First-principles data

We ran r2SCAN+rVV10 on one Cr atom on free-standing monolayer 1H-MoS2 with two S vacancies, one in each face and as close as they can be, at 2% biaxial tension (remark: this method missed its lab check; the top is a crossing of two electronic states) and found that its energy relative to the free atom (at the transition state for passing through) is -0.55 eV, its energy relative to bulk Cr (at the transition state for passing through) is 3.20 eV and its energy relative to an adatom on the pristine sheet (at the transition state for passing through) is 0.96 eV.
We ran r2SCAN ΔSCF on r2SCAN+rVV10 geometries on a surface Si atom (bonded to Si and Ge, and to O of the adsorbate; 0.6 Å below the adsorbate-free surface's top heavy atom) beside reacted O3 (split into 3 × O (on Si)) on p(2×2) asymmetric-dimer phase of clean Si<sub>0.5</sub>Ge<sub>0.5</sub>(100) (adsorption density 0.82 nm⁻²) (remark: one random arrangement of the alloy; other products may be lower; less sure, as electrons probably drifted into a level that the hole pulls down) and found that its core-level Si 2p3/2 binding energy (from the vacuum level of the adsorbate-free surface, calibrated to one measured line) is 105.34 eV, its core-level Si 2p3/2 binding-energy shift (relative to the substrate's own line) is 1.13 eV and its final-state (screening) part of the Si 2p3/2 shift (relative to the substrate's own line) is 0.13 eV.
When a Zn atom (bonded to 4 O; 3.42 Å from the defect) at interstitial H (charge -1; as H on metal; nearest metals Zn at 1.6 Å, Zn at 1.9 Å, In at 2.2 Å, Zn at 3.0 Å and In at 3.4 Å) in non-crystalline In-Zn oxide of metal composition In:Zn = 1:2 is calculated with r2SCAN meta-GGA (remark: not checked against measurements; a learned potential made the glass; usually not the lowest form at this charge; without the cell's charged background, about 0.2 eV higher per unit of positive charge; with the core hole its sign may differ), the initial-state Zn 1s binding-energy shift (relative to its element's mean in the defect-free film) is 0.10 eV and the initial-state Zn 1s binding-energy shift (relative to the same atom without the defect) is 0.08 eV.
When the ligand transfer Cl* + Ga(CH3)3 → CH3* + GaCl(CH3)2, which hands CH3 to a top Cu atom (originally bonded to 3 Cl) on CuCl(110) (1.60 nm² cell) is calculated with transition-state theory on ωB97M-V//r2SCAN+rVV10 (remark: r2SCAN+rVV10 missed its lab check on barriers; a higher saddle may lie on the way; a lower path may exist; other bonds change too; the products lie above the transition state; the whole slab distorted, so it may not be the real surface), the log10 of the rate constant of crossing the barrier in s⁻¹ (from the adsorbed state, 150 °C) is -3.7, the log10 of the rate constant of crossing the barrier in s⁻¹ (from the adsorbed state, 250 °C) is -0.8 and the log10 of the rate constant of crossing the barrier in s⁻¹ (from the adsorbed state, 350 °C) is 1.2.
We ran r2SCAN+rVV10//rev-vdW-DF2 on N<sub>2</sub>H<sub>4</sub>(ad) → NH<sub>2</sub>NH(ad) + H(ad) on Cp/Mo(321) (Cp precoverage 2.4 × 10¹⁴ cm⁻²) (A = 1.67 nm²) (remark: not checked against measurements; the layer has a lower arrangement that the search missed) and found that its reaction energy (each species adsorbed separately) is -0.96 eV.
When the reaction CH3OH* → CH2OH* + H* on Si/Ti-terminated Ti5Si3(0001) is calculated with harmonic transition-state theory on RPBE//rev-vdW-DF2 (remark: the program warned about an electronic state), the log10 of the forward rate constant in s⁻¹ (200 °C) is 3.7, the log10 of the forward rate constant in s⁻¹ (300 °C) is 5.1, the log10 of the forward rate constant in s⁻¹ (400 °C) is 6.2, the log10 of the backward rate constant in s⁻¹ (300 °C, per site at unit coverages) is -6.0 and the log10 of the reaction probability per collision from the gas (300 °C) is -7.0.
When Si–O bond cleavage in SiH<sub>2</sub>(GeH<sub>3</sub>)-OH (a cluster model of SiGe) by H<sub>3</sub>PO<sub>4</sub> in aqueous solution (1 M etchant, +3 explicit H2O, direct reaction, no adduct formed) is calculated with ωB97M-V/C-PCM//B3LYP-D4 (remark: this method missed its lab check), the Gibbs energy of the reactant complex relative to the separated reactants (25 °C) is 26.6 kJ/mol, the Gibbs energy of the transition state relative to the separated reactants (Si-O forms, Si-O breaks and 3 H transfers, 25 °C) is 80.5 kJ/mol and the Gibbs energy of the product complex relative to the separated reactants (25 °C) is 11.5 kJ/mol.
When a surface Co atom (bonded to 9 Co, and to C and O of the adsorbate; 0.1 Å above the adsorbate-free surface's top heavy atom) beside intact adsorbed butanal on pristine cobalt (0001) substrate (adsorption density 1.19 nm⁻²) is calculated with r2SCAN+rVV10, the shortest bond length Co-Co is 2.41 Å, the longest bond length Co-Co is 2.57 Å, the bond length Co-C (to the adsorbate) is 1.99 Å and the bond length Co-O (to the adsorbate) is 2.07 Å.
When a substitutional Sn impurity at the Al site (SnAl) in cubic RhAl (Pm-3m) is calculated with r2SCAN meta-GGA, the Bader charge of Sn is 0.73 e, the magnetic moment of Sn is 0 μB, the relaxation volume is 8.0 Å³, the shortest Sn-Rh distance is 2.63 Å and the shortest Sn-Al distance is 3.02 Å.
We ran DD-PBE0 on HSE06 geometries on a substitutional W impurity at the Hf site (WHf) in ordered Hf<sub>0.5</sub>Zr<sub>0.5</sub>O<sub>2</sub> (Pc) (polar orthorhombic phase, Hf and Zr in alternate (001) planes, charge -1, spin 3/2, about C1 symmetry, nucleus: Zr with 7 O at 2.05 to 2.24 Å, 3.41 Å from the atom with the most spin) (remark: hardly checked against measurements for such a metal; the isotropic part is numerically unsure by about 3 MHz; the isotropic part lacks core polarization) and found that its isotropic ⁹¹Zr hyperfine coupling a is -5.45 MHz.
When the gas-phase dissociation Mn(SiH3)(CO)4 → Mn(SiH3)(CO)3 + CO is calculated with PBE0-D3(BJ)//ωB97X-D3(BJ) (remark: not checked against measurements; the double hybrid and the other functionals disagree; a ground state's spin is unsure), the bond dissociation energy at 0 K is 1.53 eV.
We ran rev-vdW-DF2 on the bond-breaking step CH<sub>3</sub>CH<sub>2</sub>OH* → CH<sub>3</sub>CHOH* + H* on fluorine-precovered rhodium (111), 9.9 F nm⁻² (A = 1.01 nm²) (remark: not checked against measurements; includes a transfer of charge that depends on the cell, and is probably overstated) and found that its reaction energy (each species adsorbed separately) is -0.29 eV.
We ran r2SCAN+rVV10 on polar Pca2₁ HfO<sub>2</sub> containing Gd on 6.25% of cation sites together with compensating O-site vacancies on 1.56% of O sites ((111)-oriented film at -2% epitaxial strain, biaxial, one Hf<sub>30</sub>Gd<sub>2</sub>O<sub>63</sub> special quasirandom structure, uniform switching through the t-phase) and found that its mean travel of the anions relative to the cations is 0.556 Å and its effective charge of an anion over its travel is -1.95 e.
We ran r2SCAN meta-GGA on Al_Ga with added F near the a-HfO<sub>2</sub>/a-InGaZnO<sub>4</sub> interface (d<sub>int</sub> = 2.9 Å (in a-InGaZnO<sub>4</sub>, from interface #1)) (remark: one site in one model; a metastable level in HSE06; its depth differs with its charge; the same calculation in HSE06 missed its lab check) and found that its transition level above valence band of amorphous InGaZnO4 (0/-1) is 0.48 eV.
When one impact of a neutral 15 eV Ar atom on bare amorphous InGaZnO<sub>4</sub> (θ = 0°, aim point 0.1 Å from the topmost In atom, impact parameters 1.69 Å to O at the top and 0.10 Å to In at 1.2 Å below the top, T = 0 K, at peak force on the projectile) is calculated with PBEsol on r2SCAN geometries (remark: not checked against measurements; one trajectory, not a mean; a learned potential made the glass), the potential energy (relative to the slab at rest and the projectile far away) is 10.21 eV.
When a substitutional vanadium impurity at the Ga site in β-Ga<sub>2</sub>O<sub>3</sub> (C2/m) (ground-state configuration in each charge state) is calculated with DD-r2SCAN (remark: not checked against measurements), the relaxation volume (charge +2, Fermi level at the valence band top) is 2.0 Å³, the relaxation volume (charge +2, Fermi level at the conduction band bottom) is 16.4 Å³, the slope of the formation energy with tensile biaxial strain in the (001) plane (charge +2, Fermi level at the valence band top) is -29 meV/% and the slope of the formation energy with tensile strain under uniaxial stress along [100] (charge +2, Fermi level at the valence band top) is -16 meV/%.